[TM] orthorhombic MoW3Ir2Cu2 (space group C222) (remark: doubtful: it includes the strain energy of another functional's geometry): energy of mixing ΔE_mix (reference states: W2IrCu and Mo2IrCu, both in space group I4/mmm) = -3.029 meV/atom